Q: What does DFT (PBE) give for the (1 1 0) face of chalcopyrite CuAlS2 (5.7 Å film)?
A: The E_vac − E_CBM is 4.6 eV.

Q: What does DFT-LDA give for the (1 0 0) face of Al5P3As2 [Imm2] (7.9 Å film)?
A: The E_vac − E_CBM is 4.4 eV.

Q: What does DFT (PBEsol) give for a Zr atom occupying a Hf lattice site in a sheet of SnGeHf2O6 (1 in 6) (remark: doubtful)?
A: The E_vac − E_CBM is 2.9 eV.

Task: estimate the DFT-LDA result for a sheet of NbOI2 [C2] (2 layers) (remark: doubtful).
Answer: E_vac − E_CBM 4.6 eV

Task: estimate the PBE+D3 result for the (1 0 0) face of PbFCl-type BaHCl (11.1 Å film).
Answer: E_vac − E_CBM 1.3 eV

Task: estimate the r2SCAN+rVV10 result for a film, in (11-20) orientation, of Hg2Zn3S5 (about 8 Å thick (on the ordered crystal's own axes), with Se for the outermost S).
Answer: E_vac − E_CBM 4.2 eV

Q: What does optB88-vdW give for the (0001) face of ilmenite-type LiNbO3 [R-3] (4.7 Å film)?
A: The E_vac − E_CBM is 2.9 eV.
Experimentally, LiNbO3 (R3c) has an electron affinity of 1.5 eV.

Task: estimate the HSE03 result for the (11-20) face of SnPbSSe [P3m1] (8.1 Å film) (remark: doubtful: the cells may differ in a second way, such as a distortion that only some of them made, so their differences needn't come from the stated change).
Answer: E_vac − E_CBM 3.7 eV

Q: What does DFT (PBEsol) give for the (010) surface of GaNbO4 [Cmmm] (6.7 Å film)?
A: The E_vac − E_CBM is 4.4 eV.

Q: What does DFT (PBE) give for a two-dimensional structure of TlInI2 (remark: doubtful)?
A: The E_vac − E_CBM is 2.7 eV.

Q: What does DFT (PBEsol) give for the (0 1 0) face of tsumgallite (HGaO2) (6.0 Å film)?
A: The E_vac − E_CBM is 4.4 eV.

Q: What does DFT (PBEsol) give for the (11-20) face of PbSbAsO6 [P312] (10.3 Å film)?
A: The E_vac − E_CBM is 4.7 eV.

Q: What does DFT (PBEsol) give for a sheet of WMoSe4 [Pmmn] (2 layers)?
A: The E_vac − E_CBM is 3.9 eV.

Task: estimate the BLYP result for a sheet of Bi4Sb2Te3S6.
Answer: E_vac − E_CBM 4.5 eV

Q: What does DFT (PBE) give for the (1 1 0) face of zinc-blende InBi (9.5 Å film)?
A: The E_vac − E_CBM is 3.8 eV.

Task: estimate the DFT-LDA result for a two-dimensional structure of MoSeTe [R3m] (1 layer) (remark: doubtful).
Answer: E_vac − E_CBM 4.4 eV